Computed values

crystal & space group & theory & result \\
\hline
Li$_2$Au$_5$Cd & I4/mmm & DFT-r2SCAN & unscreened Drude plasma energy 7.77 eV; plasmonic figure of merit −ε′/ε″ at 633 nm 2.5; α$_s$ (opaque sample) 20 %; visible transmittance T$_{vis}$ at a film thickness of 10 nm 44 %; hyperbolic bandwidth 0.00 eV; average imaginary part of the interband relative permittivity (800–2500 nm) 24 \\
MgFeRu4Ga2 & P4/mmm & DFT-r2SCAN & nearest-neighbour Fe–Ru distance 2.56 Å; nearest-neighbour Ru–Ga distance 2.56 Å; nearest-neighbour Mg–Ru distance 2.64 Å \\
EuCuScSeS$_2$ & Cmcm & DFT-r2SCAN & Eu local moment 6.83 Bohr magnetons; Sc local moment 0.04 Bohr magnetons \\
NbCo$_2$Ir & Cmcm & DFT-r2SCAN & (ρλ)_max (worst transport axis) 21.2 ×10⁻¹⁶ Ω m² \\
NpHICl & R3m & r2SCAN+rVV10 & absolute value of the spin moment μ$_S$ at the Np site (SOC included) 3.23 Bohr magnetons \\
V$_4$GaAl$_4$ & I4/mmm & DFT-r2SCAN & Bader volume averaged over V sites 14.0 Å³; Bader volume averaged over Ga sites 20.7 Å³; Bader volume averaged over Al sites 13.9 Å³ \\
Na$_3$PdBr$_6$ & R$\bar{3}$ & r2SCAN+rVV10 & n(Pd 4d) per atom summed over filled states 8.6; normalized first moment of the occupied Pd 4d projected density of states about E$_F$ -3.38 eV; n(Br 4p) per atom summed over filled states 5.5; normalized first moment of the occupied Br 4p projected density of states about E$_F$ -2.51 eV \\
ZrTaO$_4$ & P2$_1$/c & DFT-r2SCAN & ΔH$_f$ -3.2 eV atom⁻¹ \\